Q: What does r²SCAN give for rhombohedral Mg2Cu3Al2 (R-3m)?
A: The reflectance at 450 nm is 62 %, the reflectance at 550 nm is 50 %, the reflectance at 633 nm is 38 % and the reflectance at 650 nm is 39 %.

Q: What does r²SCAN give for tetragonal VCrIr2 (P4/mmm)?
A: The reflectance at 450 nm is 62 %, the reflectance at 550 nm is 63 %, the reflectance at 633 nm is 63 % and the reflectance at 650 nm is 64 %.

Q: What does r²SCAN give for monoclinic Cu4Zn (C2/m)?
A: The reflectance at 450 nm is 55 %, the reflectance at 550 nm is 71 %, the reflectance at 633 nm is 88 % and the reflectance at 650 nm is 90 %.

Q: What does r²SCAN give for orthorhombic NbIrPd (Cmcm)?
A: The reflectance at 450 nm is 60 %, the reflectance at 550 nm is 55 %, the reflectance at 633 nm is 56 % and the reflectance at 650 nm is 56 %.

Q: What does r²SCAN give for tetragonal ordered Mg0.5Zn2.5Ga4 (I-4)?
A: The reflectance at 450 nm is 79 %, the reflectance at 550 nm is 78 %, the reflectance at 633 nm is 77 % and the reflectance at 650 nm is 77 %.

Task: estimate the r²SCAN result for orthorhombic Ti3Ni4P4 (Immm).
Answer: reflectance at 450 nm 47 %, reflectance at 550 nm 52 %, reflectance at 633 nm 50 % and reflectance at 650 nm 50 %

Q: What does r²SCAN give for orthorhombic Hf2ZrIrAu2Al3 (Amm2)?
A: The reflectance at 450 nm is 45 %, the reflectance at 550 nm is 48 %, the reflectance at 633 nm is 49 % and the reflectance at 650 nm is 50 %.

Task: estimate the r²SCAN result for orthorhombic Y2AuZn5 (Cmcm).
Answer: reflectance at 450 nm 52 %, reflectance at 550 nm 61 %, reflectance at 633 nm 71 % and reflectance at 650 nm 71 %

Task: estimate the r²SCAN result for orthorhombic RhTi6N4 (Cmcm).
Answer: reflectance at 450 nm 48 %, reflectance at 550 nm 53 %, reflectance at 633 nm 58 % and reflectance at 650 nm 60 %

Q: What does r²SCAN give for trigonal BaCaCu2Si2 (P-3m1)?
A: The reflectance at 450 nm is 51 %, the reflectance at 550 nm is 55 %, the reflectance at 633 nm is 61 % and the reflectance at 650 nm is 62 %.

Q: What does r²SCAN give for orthorhombic Mg5Ga3 (Fmmm)?
A: The reflectance at 450 nm is 82 %, the reflectance at 550 nm is 80 %, the reflectance at 633 nm is 77 % and the reflectance at 650 nm is 78 %.

Q: What does r²SCAN give for tetragonal HfPd5In2 (I4/mmm)?
A: The reflectance at 450 nm is 60 %, the reflectance at 550 nm is 54 %, the reflectance at 633 nm is 50 % and the reflectance at 650 nm is 50 %.

Task: estimate the r²SCAN result for CuGa5O8 (F-43m).
Answer: reflectance at 450 nm 11 %, reflectance at 550 nm 10 %, reflectance at 633 nm 9 % and reflectance at 650 nm 9 %

Q: What does r²SCAN give for Hf4GaSnC2 (P-6m2)?
A: The reflectance at 450 nm is 47 %, the reflectance at 550 nm is 47 %, the reflectance at 633 nm is 53 % and the reflectance at 650 nm is 54 %.

Q: What does r²SCAN give for rhombohedral BaCa2Pt9 (R-3m)?
A: The reflectance at 450 nm is 55 %, the reflectance at 550 nm is 63 %, the reflectance at 633 nm is 62 % and the reflectance at 650 nm is 62 %.

Task: estimate the r²SCAN result for trigonal AgBiTeO6 (P-31c).
Answer: reflectance at 450 nm 15 %, reflectance at 550 nm 12 %, reflectance at 633 nm 10 % and reflectance at 650 nm 11 %

Q: What does r²SCAN give for hexagonal Mg15Hf (P-6m2)?
A: The reflectance at 450 nm is 81 %, the reflectance at 550 nm is 78 %, the reflectance at 633 nm is 81 % and the reflectance at 650 nm is 81 %.

Q: What does r²SCAN give for monoclinic Sc3Au2Ga4 (C2/m)?
A: The reflectance at 450 nm is 50 %, the reflectance at 550 nm is 51 %, the reflectance at 633 nm is 52 % and the reflectance at 650 nm is 53 %.

Q: What does r²SCAN give for IrCuZnGa (F-43m)?
A: The reflectance at 450 nm is 44 %, the reflectance at 550 nm is 49 %, the reflectance at 633 nm is 63 % and the reflectance at 650 nm is 64 %.

Q: What does r²SCAN give for orthorhombic CuAgIn (Ima2)?
A: The reflectance at 450 nm is 76 %, the reflectance at 550 nm is 75 %, the reflectance at 633 nm is 75 % and the reflectance at 650 nm is 75 %.

Q: What does r²SCAN give for tetragonal Ni12GaSb3 (P4/mmm)?
A: The reflectance at 450 nm is 50 %, the reflectance at 550 nm is 61 %, the reflectance at 633 nm is 67 % and the reflectance at 650 nm is 68 %.

Task: estimate the r²SCAN result for tetragonal NiGe4 (I4/mmm).
Answer: reflectance at 450 nm 62 %, reflectance at 550 nm 69 %, reflectance at 633 nm 66 % and reflectance at 650 nm 66 %

Task: estimate the r²SCAN result for CaCuAl2 (Cmcm).
Answer: reflectance at 450 nm 55 %, reflectance at 550 nm 54 %, reflectance at 633 nm 52 % and reflectance at 650 nm 52 %

Q: What does r²SCAN give for cubic SrScAl4 (F-43m)?
A: The reflectance at 450 nm is 59 %, the reflectance at 550 nm is 63 %, the reflectance at 633 nm is 58 % and the reflectance at 650 nm is 57 %.

Q: What does r²SCAN give for trigonal Ti2FeCo3 (P-3m1)?
A: The reflectance at 450 nm is 52 %, the reflectance at 550 nm is 52 %, the reflectance at 633 nm is 54 % and the reflectance at 650 nm is 54 %.

Task: estimate the r²SCAN+rVV10 result for monoclinic Ba2InGa2Sb4 (C2/m).
Answer: reflectance at 450 nm 48 %, reflectance at 550 nm 47 %, reflectance at 633 nm 45 % and reflectance at 650 nm 44 %

Task: estimate the r²SCAN result for PrNi2In (Pmma).
Answer: reflectance at 450 nm 54 %, reflectance at 550 nm 55 %, reflectance at 633 nm 54 % and reflectance at 650 nm 55 %

Task: estimate the r²SCAN+rVV10 result for rhombohedral CaZrBi2 (R-3m).
Answer: reflectance at 450 nm 40 %, reflectance at 550 nm 34 %, reflectance at 633 nm 33 % and reflectance at 650 nm 33 %

Q: What does r²SCAN give for CaCuAl (Pbcm)?
A: The reflectance at 450 nm is 59 %, the reflectance at 550 nm is 62 %, the reflectance at 633 nm is 66 % and the reflectance at 650 nm is 67 %.

Q: What does r²SCAN give for CaBe2Ge2-type NdIr2Si2?
A: The reflectance at 450 nm is 43 %, the reflectance at 550 nm is 51 %, the reflectance at 633 nm is 52 % and the reflectance at 650 nm is 54 %.

Q: What does r²SCAN give for triclinic Ag5Zn2Ga2 (P-1)?
A: The reflectance at 450 nm is 75 %, the reflectance at 550 nm is 77 %, the reflectance at 633 nm is 78 % and the reflectance at 650 nm is 78 %.

Q: What does r²SCAN give for cubic V6IrSi (Pm-3)?
A: The reflectance at 450 nm is 63 %, the reflectance at 550 nm is 63 %, the reflectance at 633 nm is 67 % and the reflectance at 650 nm is 68 %.